First-principles data

## tetragonal SrPbSn₂O₆ (P4/mmm)
LDA results
remark: doubtful
hole mass (harmonic mean over directions): 1.354 m_e

## rhombohedral Al₂NP (R3m), (112̄0) plane strained biaxially by +2%, remaining dimensions unchanged
PBEsol results
mean distance to the nearest neighbour: 2.048 Å
shortest distance from Al to its first shell of neighbours: 1.924 Å
longest distance from Al to its first shell of neighbours: 2.107 Å

## hcp Ru (P63/mmc), at 2 GPa
PBEsol results
lattice constant a: 2.687 Å
lattice constant c: 4.235 Å
density: 12.68 g/cm³
mean distance to the nearest neighbour: 2.625 Å
shortest distance from Ru to its first shell of neighbours: 2.625 Å
longest distance from Ru to its first shell of neighbours: 2.687 Å
measured: Ru (hcp, P63/mmc) at ambient pressure: a = 2.71, c = 4.28 Å (298 K); Ru (hexagonal, P63/mmc) at ambient pressure: density = 12.41 g/cm³ (293 K)

## tetragonal CaCu₂VF₈ (I4̄)
PBE+U results
energy of formation: -2.7 eV/atom

## hexagonal GeV₄O₇ (P6₃)
PBE+U results
largest spin moment on one atom: 2.480 μB

## litharge (lead(II) oxide)
vdW-DF-cx results
hole mass (harmonic mean over directions): 3.655 m_e

## BiSb3Se2Te4 (Cm), +2.25% uniaxial strain along [010], other dimensions held
PBE+D3(BJ) results
energy relative to the unstrained cell: 3.766 meV/atom
uniaxial stress, positive in tension: 1.753 GPa

## CdZnS2 (Pm), -0.75% biaxial strain in the (001) plane
Stillinger-Weber (force field) results
volume: 22 Å³/atom